Formula & System & Functional & Minimum bond distance r$_{min}$(Al–O) [Å] & Largest bond length d(Al–O) [Å] & Al–F bond length to the adsorbate [Å] \\
\hline
clean (0001)-oriented α-Al$_{2}$O$_{3}$ surface & surface Al atom (bonded to 3 O, and to F of the adsorbate; 0.2 Å above the adsorbate-free surface's top heavy atom) beside intact adsorbed CH2F2, surface concentration Γ = 0.73 nm⁻² & r2SCAN+rVV10 & 1.70 & 1.71 & 1.91 \\